Simulation summary

Calculations on YTi2Fe9 (R-3m, no. 166) with DFT (r2SCAN) yield a density of 6.83 g/cm³, an energy above competing phases of 4 meV/atom, a cohesive energy of 4.73 eV/atom and a states at Fermi level of 0.41 per eV per atom.

With r²SCAN+rVV10, we obtain for Sr4BiNTe (I4mm) a density of 5.29 g/cm³, an energy above competing phases of 30 meV/atom and a cohesive energy of 3.85 eV/atom.

With r²SCAN+U, we obtain for Li4FeSi2O7 (Cc, no. 9) a density of 2.94 g/cm³ and an energy above competing phases of 13 meV/atom.

With DFT (r2SCAN), we obtain for MnCoGe (P63mc, no. 186) a density of 8.05 g/cm³, an energy above competing phases of 66 meV/atom, a cohesive energy of 4.12 eV/atom and a states at Fermi level of 0.35 per eV per atom.

With DFT (r2SCAN), we obtain for HfOsSi (Ima2, no. 46) a density of 14.13 g/cm³, an energy above competing phases of -115 meV/atom, a cohesive energy of 7.29 eV/atom and a states at Fermi level of 0.26 per eV per atom.

Calculations on GaNbI8 (C2/m) with r²SCAN+U yield a density of 4.48 g/cm³ and an energy above competing phases of -4 meV/atom.

With DFT (r2SCAN), we obtain for BaRh6B4 (P6/mmm) a density of 8.38 g/cm³, an energy above competing phases of 56 meV/atom, a cohesive energy of 5.83 eV/atom and a states at Fermi level of 0.26 per eV per atom.

With DFT (r2SCAN), we obtain for InSn4Te5 (I4/m, no. 87) a density of 6.39 g/cm³, a cohesive energy of 2.96 eV/atom and a states at Fermi level of 0.262 per eV per atom.

Calculations on smithsonite (ZnCO3) (R-3c) with optB86b-vdW yield a density of 4.40 g/cm³ and an energy above competing phases of -91 meV/atom. When it is measured, the density is 4.45 g/cm³ (smithsonite, natural mineral, typical average).

With r²SCAN+rVV10, we obtain for Cu2Al2Te3Se (C2, no. 5) a density of 5.23 g/cm³, an energy above competing phases of 13 meV/atom and a cohesive energy of 3.72 eV/atom.

With DFT (r2SCAN), we obtain for Ti2Al3 (P4/m, no. 83) a density of 3.69 g/cm³, an energy above competing phases of 1 meV/atom, a cohesive energy of 4.49 eV/atom and a states at Fermi level of 0.59 per eV per atom.

Calculations on PtSeS (P3m1, no. 156) with r²SCAN+D4 yield a density of 8.43 g/cm³ and an energy above competing phases of 11 meV/atom.

With DFT (r2SCAN), we obtain for TlLaSe2 (R-3m) a density of 6.43 g/cm³, an energy above competing phases of -30 meV/atom and a cohesive energy of 4.44 eV/atom.

With DFT (r2SCAN), we obtain for CaCuGa4 (Cmcm) a density of 5.97 g/cm³, an energy above competing phases of 46 meV/atom, a cohesive energy of 3.22 eV/atom and a states at Fermi level of 0.24 per eV per atom.

With DFT (r2SCAN), we obtain for ScPdIn (P-62m, no. 189) a density of 7.61 g/cm³, an energy above competing phases of -11 meV/atom, a cohesive energy of 4.32 eV/atom and a states at Fermi level of 0.71 per eV per atom.

Calculations on Mg2AlSbN4 (Pmn21, no. 31) with DFT (r2SCAN) yield a density of 4.20 g/cm³, an energy above competing phases of 20 meV/atom and a cohesive energy of 4.39 eV/atom.

With DFT (r2SCAN), we obtain for Ba2LaWO6 (P4/mnc, no. 128) a density of 7.19 g/cm³, an energy above competing phases of 66 meV/atom and a cohesive energy of 6.32 eV/atom.

With r²SCAN+rVV10, we obtain for SrNbO3 (Pnma, no. 62) a density of 5.85 g/cm³, an energy above competing phases of -7 meV/atom, a cohesive energy of 6.61 eV/atom and a states at Fermi level of 0.26 per eV per atom.

With r²SCAN+rVV10, we obtain for Na3HgBi (R3m, no. 160) a density of 6.05 g/cm³, an energy above competing phases of 67 meV/atom and a cohesive energy of 1.69 eV/atom.

Calculations on BaWN3 (C2/m) with DFT (r2SCAN) yield a density of 7.14 g/cm³, an energy above competing phases of 46 meV/atom and a cohesive energy of 5.66 eV/atom.

With DFT (r2SCAN), we obtain for Ho4SeS2 (R-3m) a density of 8.13 g/cm³, an energy above competing phases of 4 meV/atom and a states at Fermi level of 0.34 per eV per atom.

With r²SCAN+rVV10, we obtain for HgCd3Te4 (P-43m, no. 215) a density of 6.28 g/cm³, an energy above competing phases of 4 meV/atom and a cohesive energy of 2.27 eV/atom.

With r²SCAN+rVV10, we obtain for K4ZnBi2 (C2221, no. 20) a density of 3.81 g/cm³, an energy above competing phases of -25 meV/atom and a cohesive energy of 1.96 eV/atom.

Calculations on Au (gold) (Pm-3n, no. 223) with DFT (r2SCAN) yield a density of 17.99 g/cm³, an energy above competing phases of 125 meV/atom, a cohesive energy of 3.27 eV/atom and a states at Fermi level of 0.26 per eV per atom. Experimentally, Au (Fm-3m) has a density of 19 g/cm³ (rounded to integer). Experimentally, Au (fcc, Fm-3m) has a cohesive energy of 3.81 eV per atom.

Calculations on Y4O (C2/c, no. 15) with r²SCAN+rVV10 yield a density of 4.28 g/cm³.

With DFT (r2SCAN), we obtain for NaReO4 (sodium rhenate(VII)) (I41/a, no. 88) a density of 5.49 g/cm³, an energy above competing phases of -191 meV/atom and a cohesive energy of 5.31 eV/atom. Experiment gives it a density of 5.39 g/cm³ (298 K).

Calculations on PdVO4 (I41md, no. 109) with DFT (r2SCAN) yield a density of 5.98 g/cm³, an energy above competing phases of 79 meV/atom and a cohesive energy of 4.91 eV/atom.

With DFT-PBEsol, we obtain for LaIrAs (I41md, no. 109) a density of 10.43 g/cm³, an energy above competing phases of 18 meV/atom and a states at Fermi level of 0.56 per eV per atom.

With DFT (r2SCAN), we obtain for ZnGeTeO6 (P312, no. 149) a density of 6.19 g/cm³, an energy above competing phases of 5 meV/atom and a cohesive energy of 4.16 eV/atom.

Calculations on wurtz-stannite Cu2MgSiSe4 with r²SCAN+rVV10 yield a density of 4.74 g/cm³, an energy above competing phases of 21 meV/atom and a cohesive energy of 3.83 eV/atom. Experimentally, it has a density of 4.676 g/cm³ (orthorhombic, single crystal, calculated from X-ray cell).

Calculations on MgInBr3 (P63/mmc, no. 194) with r²SCAN+rVV10 yield a density of 4.32 g/cm³, an energy above competing phases of 52 meV/atom and a cohesive energy of 3.04 eV/atom.

With DFT (r2SCAN), we obtain for Zr3In (P63/mmc, no. 194) a density of 7.18 g/cm³, an energy above competing phases of 24 meV/atom, a cohesive energy of 5.13 eV/atom and a states at Fermi level of 0.66 per eV per atom.